{"formula": "Ru(0001), with a quarter layer of O in hcp hollows (2×2)", "case": "Cr atom (bonded to 6 C, and to 3 Ru of the surface) of intact adsorbed Cr(CO)6, coverage 0.99 per nm²", "xc": "r2SCAN on r2SCAN+rVV10 geometries", "remark": "at best metastable, as a reacted form is lower", "Bader atomic charge q(Cr) in the electronic ground state [e]": 1.20, "Bader charge of Cr with the core hole (hole charge included) [e]": 0.94, "Bader electrons gained by the adsorbate upon core-hole creation (overestimates the charge transfer)": 0.94}